DFT results

| Formula | Symmetry | System | Theory | Calculated energy band gap [eV] |
|---|---|---|---|---|
| ScBN2 | #156 | in the AlBN2 lattice | HSE06 | 2.78 |